DFT results

According to r2SCAN, a neutral magnesium-on-palladium antisite defect (5-fold site) in Ge$_{4}$MgPd$_{3}$Sr$_{2}$ in P$\bar{4}$m2, tetragonal (30 atoms per supercell) has a near-Fermi-level density of states (DOS, window half-width ≈ 0.4 eV) of 0.441 states/eV per atom.

At the r2SCAN level, C$_{5}$Nb$_{2}$Ta$_{2}$ in Cm, monoclinic shows a near-Fermi-level density of states (DOS, window half-width ≈ 0.4 eV) of 0.351 states/eV per atom and an alloy formation enthalpy from the I4/m parent compounds Ta$_{4}$C$_{5}$ and Nb$_{4}$C$_{5}$ of 0.462 meV per atom.

According to PBEsol, a niobium dopant on a zirconium site in NiPdSnZr in F$\bar{4}$3m, cubic (1 out of 8) has a near-Fermi-level density of states (DOS, window half-width ≈ 0.4 eV) of 0.500 states/eV per atom.

At the PBEsol level, Al4Ni3Ag in P-4m2 shows a near-Fermi-level density of states (DOS, window half-width ≈ 0.4 eV) of 0.352 states/eV per atom.

At the HSE06 level, a selenium dopant on a phosphorus site in MgPSr$_{3}$ in Pm$\bar{3}$m, cubic (1 out of 8) shows a near-Fermi-level density of states (DOS, window half-width ≈ 0.4 eV) of 0.691 states/eV per atom.

At the HSE06 level, a neutral Sc vacancy (14-fold site) in Sc4PdGa3 in P4/mmm (32-atom cell) shows a near-Fermi-level density of states (DOS, window half-width ≈ 0.4 eV) of 0.406 states/eV per atom.

At the PBEsol level, Se$_{4}$V$_{5}$ in I4/m, tetragonal shows a near-Fermi-level density of states (DOS, window half-width ≈ 0.4 eV) of 0.719 states/eV per atom.

At the HSE06 level, HfPdGa in P-62c shows a near-Fermi-level density of states (DOS, window half-width ≈ 0.4 eV) of 0.260 states/eV per atom.

According to HSE06, a magnesium dopant on a zinc site in Au$_{2}$PtZn in P4mm, tetragonal (1 out of 8) has a near-Fermi-level density of states (DOS, window half-width ≈ 0.4 eV) of 0.247 states/eV per atom.

At the r2SCAN level, a zinc dopant on an aluminum site in AlPd in P2$_{1}$3, cubic (1 out of 16) shows a near-Fermi-level density of states (DOS, window half-width ≈ 0.4 eV) of 0.290 states/eV per atom.

According to r2SCAN+D3(BJ)-ATM, Mg$_{2}$NSc$_{6}$ in Fm$\bar{3}$m, cubic has a near-Fermi-level density of states (DOS, window half-width ≈ 0.4 eV) of 0.930 states/eV per atom.

According to optB88-vdW, Zr3Co4Ge2Si2 in Immm has a near-Fermi-level density of states (DOS, window half-width ≈ 0.4 eV) of 0.698 states/eV per atom.

According to r2SCAN+rVV10, Al$_{4}$CuMn$_{3}$ in P4/mmm, tetragonal has a near-Fermi-level density of states (DOS, window half-width ≈ 0.4 eV) of 0.427 states/eV per atom, a spin polarization near E$_{F}$ of -22.26 % and a maximum atom-resolved spin moment of 2.986 μ_B.

According to optB86b-vdW, B$_{2}$FeNb$_{2}$ in P4/mbm, tetragonal has a near-Fermi-level density of states (DOS, window half-width ≈ 0.4 eV) of 0.519 states/eV per atom, a spin polarization near E$_{F}$ of 33.53 % and a maximum atom-resolved spin moment of 1.724 μ_B.

According to PBEsol, B substituting for C (site 1 of 5) in Ta4V5WC5 in P3m1 (5% B) has a near-Fermi-level density of states (DOS, window half-width ≈ 0.4 eV) of 0.481 states/eV per atom.

According to HISS, Al$_{3}$Ga$_{2}$RuSc$_{3}$ in P$\bar{6}$2m, hexagonal has a near-Fermi-level density of states (DOS, window half-width ≈ 0.4 eV) of 0.380 states/eV per atom.